Task: estimate the transition-state theory on r²SCAN+rVV10 result for the reaction Ru(tmm)(CO)3 → Ru(tmm)(CO)2* + CO (Ru(tmm)(CO)3 = tricarbonyl(trimethylenemethane)ruthenium) at a full inhibitor layer of aniline (bound by aniline + OH* → C6H6N* + H2O; 3.6 per nm²) on wz-CoO(0001) with 5.7 bridging OH nm⁻², as a model of the native oxide on cobalt (1.40 nm² cell, gas at 10 Pa) (remark: not checked against measurements; from a constrained structure, not a true saddle; with estimated vibrations).
Answer: log10 of the prefactor of the reaction from the adsorbed state in s⁻¹ (250 °C) 13.0 and log10 of the rate constant of the reaction from the adsorbed state in s⁻¹ (250 °C) -10.6

Task: estimate the transition-state theory on ωB97M-V//r²SCAN+rVV10 result for the reaction [C4H9S]* + HfCpCl3 → Cl* + [C4H9S]Hf(C5H5)Cl2 (HfCpCl3 = trichloro(cyclopentadienyl)hafnium) at a full inhibitor layer of butanethiol (bound by BuSH + OH* → C4H9S* + H2O; 3.3 per nm²), less one molecule per cell, on amorphous HfO2 with 6.7 OH/nm² (1.19 nm² cell, gas at 10 Pa) (remark: not checked against measurements; an unconfirmed saddle; one patch of a glass that a learned potential made; with estimated vibrations).
Answer: log10 of the net rate per site in s⁻¹, ignoring competing reactions (150 °C) -7.8, log10 of the net rate per site in s⁻¹, ignoring competing reactions (250 °C) -2.6 and log10 of the net rate per site in s⁻¹, ignoring competing reactions (350 °C) -0.3

Q: What does optB88-vdW//r²SCAN+rVV10 give for RuO4 adsorbed on a full inhibitor layer of benzenethiol (bound by PhSH → C6H5S* + ½ H2; 1.9 per nm²), less one molecule per cell, on clean Ru(0001) surface (1.57 nm² cell) (remark: not checked against measurements)?
A: The molecular adsorption energy (negative if bound) is -4.15 eV.

Task: estimate the transition-state theory on optB88-vdW//r²SCAN+rVV10 result for the reaction [C5H14NSi]* + Hf(NMe2)4 → NMe2* + [C5H14NSi]Hf(NMe2)3* (Hf(NMe2)4 = tetrakis(dimethylamido)hafnium) at a full inhibitor layer of (dimethylamino)trimethylsilane (bound by SiMe3(NMe2) → SiC5H14N* + ½ H2; 2.0 per nm²) on clean Rh(111) surface (0.99 nm² cell, gas at 10 Pa) (remark: not checked against measurements; from a constrained structure, not a true saddle; its electronic state is in doubt; r2SCAN+rVV10's magnetism here may be an artefact; with estimated vibrations).
Answer: log10 of the rate constant of the reaction from the adsorbed state in s⁻¹ (250 °C) -29.5

Task: estimate the transition-state theory on r²SCAN+rVV10 (no better than guessing on published processes) result for the initial uptake of bis(ethylcyclopentadienyl)ruthenium with no inhibitor on bare Cu(110) versus methylated amorphous SiO2 (a model of SiOCH), with 2.8 Si-CH3 and 1.4 OH per nm² (precursor at 10 Pa) (remark: this method missed its lab check on sticking probabilities; first steps on ideal surfaces, not a film's selectivity; one patch of a glass that a learned potential made; the limits are for a further step that takes 1 s or no time; the slab may have a lower form; this approach missed its lab check on selectivity; uptake on Cu(110) may be too high; uptake on SiOCH may be too high).
Answer: lower limit of log10 of the uptake rate on Cu(110) over that on SiOCH (150 °C) 18.8 and upper limit of log10 of the uptake rate on Cu(110) over that on SiOCH (150 °C) 22.8

Q: What does optB88-vdW//r²SCAN+rVV10 give for the reaction O-H* + Ru(tmm)(CO)3 → O-Ru(CO)3(tmm·H)* (Ru(tmm)(CO)3 = tricarbonyl(trimethylenemethane)ruthenium) on hydroxylated hexagonal La2O3(0001), with 10.0 OH per nm² (1.20 nm² cell) (remark: r2SCAN+rVV10 missed its lab check on barriers; includes a rearrangement of the surface; the saddle may be that of another motion; the slab has a lower form; the surface has many forms, and lower ones may exist)?
A: The activation barrier (from the adsorbed state) is 0.90 eV.

Task: estimate the ωB97M-V//r²SCAN+rVV10 result for the reaction [C5H7O2]* + Zr(NMe2)4 → NMe2* + [C5H7O2]Zr(NMe2)3* (Zr(NMe2)4 = tetrakis(dimethylamido)zirconium) at a full inhibitor layer of acetylacetone (enol) (bound by Hacac + OH* → C5H7O2* + H2O; 3.0 per nm²) on hydroxylated monoclinic ZrO2(-111) with 4.5 bridging OH nm⁻² (1.33 nm² cell) (remark: not checked against measurements; a higher saddle may lie on the way; an unconfirmed saddle).
Answer: transition-state energy (relative to the separated reactants) 1.79 eV and activation barrier (from the adsorbed state) 2.54 eV

Task: estimate the RPBE//r²SCAN+rVV10 result for the reaction C8H17S* + H2O → OctSH + OH* at a full inhibitor layer of 1-octanethiol (bound by OctSH → C8H17S* + ½ H2; 6.1 per nm²) on clean W(110) surface (1.48 nm² cell) (remark: r2SCAN+rVV10 missed its lab check on layers' densities and losses).
Answer: reaction energy (from the separated reactants to the adsorbed products) 1.72 eV, reaction energy (from the separated reactants to the separated products) -0.83 eV, reaction energy (from the separated reactants to the separated products, with the surface annealed) -1.28 eV and desorption energy of the gaseous product -2.55 eV

Q: What does optB88-vdW//r²SCAN+rVV10 give for the reaction [C6H6N]* + ZrCl4 → Cl* + [C6H6N]ZrCl3 at a full inhibitor layer of aniline (bound by aniline → C6H6N* + ½ H2; 4.5 per nm²) on bare TiN(100) (1.78 nm² cell) (remark: not checked against measurements; from a constrained structure, not a true saddle; the constraint may raise the top)?
A: The transition-state energy (relative to the separated reactants) is 1.14 eV and the activation barrier (from the adsorbed state) is 1.61 eV.

Task: estimate the r²SCAN+rVV10 result for HfCl4 adsorbed on a full inhibitor layer of (dimethylamino)trimethylsilane (bound by SiMe3(NMe2) + H* → SiC3H9* + C2H7N; 2.5 per nm²), less one molecule per cell, on alpha-cristobalite SiO2(101) with 4.9 surface hydroxyls per nm² present as single silanols (1.63 nm² cell) (remark: not checked against measurements).
Answer: molecular adsorption energy (negative if bound) -1.13 eV

Q: What does optB88-vdW//r²SCAN+rVV10 give for the reaction [C6H6N]* + Cu(hfac)2 → hfac* + [C6H6N]Cu(hfac) (Cu(hfac)2 = bis(hexafluoroacetylacetonato)copper) at a full inhibitor layer of aniline (bound by aniline → C6H6N* + ½ H2; 5.4 per nm²), less one molecule per cell, on clean Cu(111) surface (1.48 nm² cell) (remark: not checked against measurements; a product has no bond to the surface, and might desorb; a surface atom is drawn up, over an unknown barrier)?
A: The reaction energy (from the separated reactants to the separated products) is 1.88 eV.

Task: estimate the transition-state theory on r²SCAN+rVV10 result for tricarbonyl(trimethylenemethane)ruthenium adsorbed on a full inhibitor layer of (dimethylamino)trimethylsilane (bound by SiMe3(NMe2) → SiC5H14N* + ½ H2; 1.9 per nm²), less one molecule per cell, on clean Ir(111) surface (1.59 nm² cell) (remark: not checked against measurements; with estimated vibrations).
Answer: Arrhenius activation energy of molecular desorption (250 °C) 1.34 eV, log10 of the prefactor of molecular desorption in s⁻¹ (250 °C) 18.9, log10 of the rate constant of molecular desorption in s⁻¹ (150 °C) 2.9, log10 of the rate constant of molecular desorption in s⁻¹ (250 °C) 6.0 and log10 of the rate constant of molecular desorption in s⁻¹ (350 °C) 8.0

Task: estimate the HSE06-D3(BJ)//r²SCAN+rVV10 result for the reaction MoCl5 → MoCl4* + Cl* at a full inhibitor layer of butylphosphonic acid (bound by BuPO3H2 + OH* → PC4H10O3* + H2O; 1.4 per nm²) on native oxide of tungsten, modeled as amorphous WO3 with 4.1 OH per nm² (1.46 nm² cell) (remark: not checked against measurements; from a constrained structure, not a true saddle; one patch of a glass that a learned potential made; the top may be a constrained point on the way into the layer).
Answer: transition-state energy (relative to the separated reactants) -0.42 eV and shift of the transition-state energy by the inhibitor (inhibited less uninhibited surface, each at its best site) 0.53 eV

Task: estimate the transition-state theory on optB88-vdW//r²SCAN+rVV10 result for the reaction [C6H6N]* + GaCl3 → Cl* + [C6H6N]GaCl2 at a full inhibitor layer of aniline (bound by aniline + OH* → C6H6N* + H2O; 4.5 per nm²) on amorphous Al2O3 with 7.2 OH/nm² (1.11 nm² cell, gas at 10 Pa) (remark: not checked against measurements; an unconfirmed saddle; one patch of a glass that a learned potential made; the slab has a lower form; with estimated vibrations).
Answer: log10 of the rate constant of the reaction from the adsorbed state in s⁻¹ (250 °C) -3.6

Q: What does r²SCAN+rVV10 give for H2 adsorbed on O-Ru(dmpd)*-decorated amorphous TiO2 (4.1 OH per nm²), made by O-H* + Ru(dmpd)2 → O-Ru(dmpd)* + Hdmpd (1.46 nm² cell) (remark: one patch of a glass that a learned potential made; the precursor's own reaction is doubtful)?
A: The shortest distance from the molecule's H to the surface's Ru is 1.77 Å, the elongation of the molecule's most stretched H-H bond on adsorption is 12 % and the net Bader charge of the adsorbed molecule is 0.03 e.

Task: estimate the transition-state theory on r²SCAN+rVV10 result for the reaction Ru(acac)3 → C15H20O6Ru* + H* (by C-H scission; Ru(acac)3 = tris(acetylacetonato)ruthenium) on disordered RuO2 layer on Ru(0001), with 3.8 OH per nm² (a model of ruthenium's native oxide) (1.57 nm² cell, gas at 10 Pa) (remark: this method missed its lab check on sticking probabilities; a by-product's leaving isn't counted; a product has no bond to the surface, and might desorb; one patch of a glass that a learned potential made; the product can fall back, so it assumes a further step that takes 1 s; with estimated vibrations).
Answer: log10 of the net rate per site in s⁻¹, ignoring competing reactions (150 °C) -7.2, log10 of the net rate per site in s⁻¹, ignoring competing reactions (250 °C) -6.4, log10 of the net rate per site in s⁻¹, ignoring competing reactions (350 °C) -8.0 and log10 of the net rate per site in s⁻¹, ignoring competing reactions (450 °C) -9.3